First-principles data

[r2SCAN meta-GGA] Bi₂InPd₈ (Immm, #71): shear modulus = 38 GPa, Young's modulus E = 103 GPa